- InTe (space group I4/mcm, tetragonal): DFT-r2SCAN minimum optical phonon frequency ω_min at the Γ point (imaginary modes negative) -31.53 cm-1